{"compound": "the reaction AlF3* → AlF2* + F* on Al/Ir-terminated IrAl(110)", "method": "RPBE//rev-vdW-DF2", "reaction barrier measured from the adsorbed reactant [eV]": 0.73, "transition-state energy referenced to the vapor-phase reactant [eV]": -0.81}
{"compound": "reaction AlH3(N(CH3)3)* → AlH3* + N(CH3)3* on Al/Ni-terminated NiAl(110) precovered with 2.4 acac per nm²", "system": "1.64 nm² cell, acac: acetylacetonate", "method": "optB88-vdW//rev-vdW-DF2", "remark": "the same calculation in rev-vdW-DF2 missed its lab check on clean surfaces' barriers", "reaction barrier measured from the adsorbed reactant [eV]": 0.50, "transition-state energy referenced to the vapor-phase reactant [eV]": -1.28}
{"compound": "SiI3* → SiI2* + I* on the Si-terminated TaSi2(10-12) surface", "method": "optB88-vdW//rev-vdW-DF2", "remark": "the same calculation in rev-vdW-DF2 missed its lab check", "reaction barrier measured from the adsorbed reactant [eV]": 0.07}
{"compound": "reaction Ta(CH3NCH2)* → Ta* + CH3NCH2* on N-terminated ε-TaN(10-11)", "method": "RPBE//rev-vdW-DF2", "reaction barrier measured from the adsorbed reactant [eV]": 1.61}
{"compound": "dissociation of adsorbed SiCl2F into adsorbed SiClF and adsorbed Cl on the Ru/Si-terminated (110) surface of CsCl-type RuSi", "method": "optB88-vdW//rev-vdW-DF2", "remark": "the same calculation in rev-vdW-DF2 missed its lab check; the saddle is mainly another motion than the bond's breaking", "reaction barrier measured from the adsorbed reactant [eV]": 0.90}
{"compound": "elementary step RuO(C6H6)* + * → Ru(C6H6)* + O* on Ru(0001)", "method": "optB88-vdW//rev-vdW-DF2", "remark": "the same calculation in rev-vdW-DF2 missed its lab check", "reaction barrier measured from the adsorbed reactant [eV]": 0.14}
{"compound": "reaction AlCpCl* → AlCl* + (Cp)* on Al-terminated Al3Ta(110)", "method": "rev-vdW-DF2", "remark": "this method missed its lab check", "reaction barrier measured from the adsorbed reactant [eV]": 0.74}
{"compound": "splitting of CHNH* into co-products CH* and NH* on the (111) face of iridium", "method": "rev-vdW-DF2", "remark": "this method missed its lab check", "reaction barrier measured from the adsorbed reactant [eV]": 1.37}
{"compound": "the reaction Ru(CH3)Cl3* → RuCl3* + CH3* on Al-terminated RuAl(100)", "method": "RPBE//rev-vdW-DF2", "remark": "further bonds break past the saddle", "reaction barrier measured from the adsorbed reactant [eV]": 1.13}
{"compound": "the reaction N2H4* → 2 NH2* on Mo(321)", "method": "r2SCAN+rVV10//rev-vdW-DF2", "remark": "the same calculation in rev-vdW-DF2 missed its lab check", "reaction barrier measured from the adsorbed reactant [eV]": 0.21, "transition-state energy referenced to the vapor-phase reactant [eV]": -1.85}
{"compound": "surface reaction HF(ads) → F(ads) + H(ads) on Si-terminated t-WSi2(112), t = tetragonal", "method": "rev-vdW-DF2", "remark": "this method missed its lab check", "reaction barrier measured from the adsorbed reactant [eV]": 0.34, "transition-state energy referenced to the vapor-phase reactant [eV]": 0.08}
{"compound": "reaction COH* → OH* + C* on Mo/Si-terminated tetragonal MoSi2(110)", "method": "RPBE//rev-vdW-DF2", "reaction barrier measured from the adsorbed reactant [eV]": 1.04}
{"compound": "splitting of CH3NH* into co-products CH3* and NH* on the (111) face of copper", "method": "rev-vdW-DF2", "remark": "this method missed its lab check", "reaction barrier measured from the adsorbed reactant [eV]": 1.66}
{"compound": "decomposition of adsorbed Mo(NH2)Cl to adsorbed MoCl and NH2 over the Mo/N-terminated (001) surface of β-Mo2N", "method": "optB88-vdW//rev-vdW-DF2", "remark": "the same calculation in rev-vdW-DF2 missed its lab check; the program warned about an electronic state", "reaction barrier measured from the adsorbed reactant [eV]": 1.21}
{"compound": "the reaction ScI2* → ScI* + I* on Al/Sc-terminated Al3Sc(111)", "method": "rev-vdW-DF2", "remark": "this method missed its lab check", "reaction barrier measured from the adsorbed reactant [eV]": 0.81}
{"compound": "the reaction C2H4* → CH2CH* + H* on Rh(111)", "method": "optB88-vdW//rev-vdW-DF2", "remark": "the same calculation in rev-vdW-DF2 missed its lab check", "reaction barrier measured from the adsorbed reactant [eV]": 0.56, "transition-state energy referenced to the vapor-phase reactant [eV]": -0.67}
{"compound": "step Al(N(CH3)2)F2* → AlF2* + N(CH3)2* on the Al/Rh-terminated RhAl(110) surface", "method": "RPBE//rev-vdW-DF2", "reaction barrier measured from the adsorbed reactant [eV]": 0.86, "transition-state energy referenced to the vapor-phase reactant [eV]": -0.39}
{"compound": "CoH(PF3)3* → Co(PF3)3* + H* on Co/Si-terminated CoSi(100)", "method": "optB88-vdW//rev-vdW-DF2", "remark": "the same calculation in rev-vdW-DF2 missed its lab check", "reaction barrier measured from the adsorbed reactant [eV]": 0.25}
{"compound": "CH2CNH(ads) → CH2CN(ads) + H(ads) on Si-terminated IrSi(011) (axes b < a < c)", "method": "RPBE//rev-vdW-DF2", "reaction barrier measured from the adsorbed reactant [eV]": 1.70, "transition-state energy referenced to the vapor-phase reactant [eV]": 0.06}
{"compound": "surface reaction SiH4(ad) → SiH3(ad) + H(ad) on the Si termination of C54-TiSi2(111) in the presence of 17.6 preadsorbed Ti atoms per nm²", "system": "1.36 nm² cell", "method": "r2SCAN+rVV10//rev-vdW-DF2", "remark": "the same calculation in rev-vdW-DF2 missed its lab check on clean surfaces' barriers; may include the slab's own magnetism; an adsorbed state may be short-lived; it may split as it lands; the program warned about an electronic state; the saddle is mainly another motion than the bond's breaking", "reaction barrier measured from the adsorbed reactant [eV]": 0.02}
{"compound": "TiI4* → TiI3* + I* on the Al-terminated Al3Ti(110) surface", "method": "RPBE//rev-vdW-DF2", "reaction barrier measured from the adsorbed reactant [eV]": 0.05, "transition-state energy referenced to the vapor-phase reactant [eV]": -1.00}
{"compound": "decomposition of adsorbed COH to adsorbed OH and adsorbed atomic carbon on Si-terminated NbSi2(10-12)", "method": "rev-vdW-DF2", "remark": "this method missed its lab check", "reaction barrier measured from the adsorbed reactant [eV]": 0.61}
{"compound": "reaction Ti(cyclo[CCHCHCHCH])(Cp)* → Ti(Cp)* + cyclo[CCHCHCHCH]* on Si-terminated TiSi(210) (axes b < c < a)", "method": "r2SCAN+rVV10//rev-vdW-DF2", "remark": "the same calculation in rev-vdW-DF2 missed its lab check", "reaction barrier measured from the adsorbed reactant [eV]": 0.34}
{"compound": "reaction Co(iPr-dad)2* → Co(CH3CH(CH3)NCHCHNC(CH3)CH3)(iPr-dad)* + H* on Al/Co-terminated CoAl(110)", "system": "iPr-dad: 1,4-diisopropyl-1,4-diazabutadiene", "method": "rev-vdW-DF2", "remark": "this method missed its lab check; the program warned about an electronic state", "reaction barrier measured from the adsorbed reactant [eV]": 0.16, "transition-state energy referenced to the vapor-phase reactant [eV]": -1.92}